La3FeO6 (space group Cmc21, #36) by HSE06 hybrid DFT → E_onset (α = 10 μm⁻¹) 5.319 eV, optical reflectance for 589 nm light 10.76 %, RI at 589 nm 1.976, k (589 nm) 0.000, RI at 193 nm 2.304, k (193 nm) 0.425
KCO2H (space group Cmcm, #63), under biaxial strain of +1% in the (100) plane by HSE06 hybrid DFT → E_onset (α = 10 μm⁻¹) 7.290 eV, optical reflectance for 589 nm light 3.690 %, RI at 589 nm 1.476, k (589 nm) 0.000, RI at 193 nm 1.667, k (193 nm) 0.003
Cs2AuRhF6 (space group Fm-3m, #225), in the Cs2AgRhF6 lattice by HSE06 hybrid DFT → E_onset (α = 10 μm⁻¹) 3.504 eV, optical reflectance for 589 nm light 7.557 %, RI at 589 nm 1.758, k (589 nm) 0.000, RI at 193 nm 1.726, k (193 nm) 0.104
LaSiO (space group R-3m, #166) by HSE06 hybrid DFT → E_onset (α = 10 μm⁻¹) 1.835 eV, optical reflectance for 589 nm light 33.14 %, RI at 589 nm 3.628, k (589 nm) 0.536, RI at 193 nm 1.893, k (193 nm) 1.588
AgH4WNTe4 (space group I-4, #82) by DD-RSH-CAM → E_onset (α = 10 μm⁻¹) 1.420 eV, optical reflectance for 589 nm light 32.37 %, RI at 589 nm 2.931, k (589 nm) 1.372, RI at 193 nm 2.076, k (193 nm) 1.467
CaCrO4 (space group Imma, #74) by r²SCANh → E_onset (α = 10 μm⁻¹) 3.706 eV, optical reflectance for 589 nm light 14.08 %, RI at 589 nm 2.201, k (589 nm) 0.000, RI at 193 nm 1.741, k (193 nm) 1.114
Sr2GeS3 (space group C2/c, #15) by rSCAN → E_onset (α = 10 μm⁻¹) 2.975 eV, optical reflectance for 589 nm light 22.10 %, RI at 589 nm 2.774, k (589 nm) 0.000, RI at 193 nm 1.623, k (193 nm) 1.332
LaHfSbO6 (space group P312), -1% biaxial strain in the (11-20) plane by DFT (PBEsol) → E_onset (α = 10 μm⁻¹) 4.291 eV, optical reflectance for 589 nm light 13.20 %, RI at 589 nm 2.141, k (589 nm) 0.000, RI at 193 nm 2.639, k (193 nm) 0.708
Ge4SO7 (space group R3, #146) by r2SCAN meta-GGA → E_onset (α = 10 μm⁻¹) 2.628 eV, optical reflectance for 589 nm light 20.78 %, RI at 589 nm 2.639, k (589 nm) 0.289, RI at 193 nm 2.430, k (193 nm) 0.920
SrHfSb2O8 (space group P-3m1, #164) by HSE06 hybrid DFT → E_onset (α = 10 μm⁻¹) 5.020 eV, optical reflectance for 589 nm light 9.196 %, RI at 589 nm 1.871, k (589 nm) 0.000, RI at 193 nm 2.013, k (193 nm) 0.711
K2HfHF5 (space group Amm2, #38), at 4 GPa by r2SCAN meta-GGA → E_onset (α = 10 μm⁻¹) 6.038 eV, optical reflectance for 589 nm light 5.758 %, RI at 589 nm 1.631, k (589 nm) 0.000, RI at 193 nm 2.044, k (193 nm) 0.644
RbScGaF7 (space group Imma, #74) by DFT (PBEsol) → E_onset (α = 10 μm⁻¹) 6.146 eV, optical reflectance for 589 nm light 5.372 %, RI at 589 nm 1.603, k (589 nm) 0.000, RI at 193 nm 1.955, k (193 nm) 0.161
SrN6 (space group P21/m, #11), +1.5% axial strain along [100] at fixed cross-section by DFT (PBEsol) → E_onset (α = 10 μm⁻¹) 4.276 eV, optical reflectance for 589 nm light 13.44 %, RI at 589 nm 2.158, k (589 nm) 0.000, RI at 193 nm 0.539, k (193 nm) 1.724
CuCd2GaSe4 (space group Pmn21, #31) by HSE06 hybrid DFT → E_onset (α = 10 μm⁻¹) 2.852 eV, optical reflectance for 589 nm light 22.90 %, RI at 589 nm 2.789, RI at 193 nm 2.212, k (193 nm) 1.823
Ga3Al5PAs7 (space group Pm, #6) by r2SCAN meta-GGA → E_onset (α = 10 μm⁻¹) 2.726 eV, optical reflectance for 589 nm light 30.49 %, RI at 589 nm 3.464, k (589 nm) 0.078, RI at 193 nm 1.389, k (193 nm) 2.815
Sn3PbO8 (space group Pm, #6), under biaxial strain of +1% in the (001) plane by CAM-B3LYP → E_onset (α = 10 μm⁻¹) 5.603 eV, optical reflectance for 589 nm light 9.919 %, RI at 589 nm 1.919, k (589 nm) 0.000, RI at 193 nm 2.271, k (193 nm) 0.409
Sn2MgO3 (space group Pmn21, #31), under biaxial strain of +2% in the (001) plane by r²SCANh → E_onset (α = 10 μm⁻¹) 2.594 eV, optical reflectance for 589 nm light 18.59 %, k (589 nm) 0.000, RI at 193 nm 1.641, k (193 nm) 0.904
BeZn6S7 (space group R3m, #160) by HSE06 hybrid DFT → E_onset (α = 10 μm⁻¹) 4.827 eV, optical reflectance for 589 nm light 16.14 %, RI at 589 nm 2.343, k (589 nm) 0.000, RI at 193 nm 3.187, k (193 nm) 0.867
ZrS2O8 (space group C2/m) by rev-vdW-DF2 → E_onset (α = 10 μm⁻¹) 4.211 eV, optical reflectance for 589 nm light 9.856 %, RI at 589 nm 1.915, k (589 nm) 0.000, RI at 193 nm 2.084, k (193 nm) 0.325
MgCd2Zn2O5 (space group I-4m2, #119), under biaxial strain of +1.6% in the (001) plane by r2SCAN meta-GGA → E_onset (α = 10 μm⁻¹) 2.611 eV, optical reflectance for 589 nm light 12.94 %, RI at 589 nm 2.039, k (589 nm) 0.364, RI at 193 nm 1.917, k (193 nm) 0.556
SrCuSeF (space group P4/nmm), -1.5% biaxial strain in the (001) plane by RS-DDH → E_onset (α = 10 μm⁻¹) 3.626 eV, optical reflectance for 589 nm light 16.82 %, RI at 589 nm 2.391, k (589 nm) 0.000, RI at 193 nm 2.187, k (193 nm) 1.214
zinc-blende MgSe (space group F-43m), -1.5% biaxial strain in the (001) plane by DFT (PBEsol) → E_onset (α = 10 μm⁻¹) 3.843 eV, optical reflectance for 589 nm light 17.62 %, RI at 589 nm 2.447, k (589 nm) 0.000, RI at 193 nm 2.405, k (193 nm) 1.500; vs expt.: unstrained MgSe (phase not stated): refractive index = 2.44 (at 589 nm)
Na2ZnSiSe4 (space group I-42m, #121), in the Na2CdSiSe4 lattice by r2SCAN meta-GGA → E_onset (α = 10 μm⁻¹) 2.970 eV, optical reflectance for 589 nm light 18.23 %, RI at 589 nm 2.486, k (589 nm) 0.092, RI at 193 nm 2.199, k (193 nm) 1.284
anatase TiO2 (space group I41/amd), -1% uniaxial strain along [100] by DFT (PBEsol) → E_onset (α = 10 μm⁻¹) 3.065 eV, RI at 589 nm 2.768, k (589 nm) 0.000, RI at 193 nm 2.233; vs expt.: unstrained TiO2 (anatase, I41/amd): refractive index = 2.554 (at 589 nm)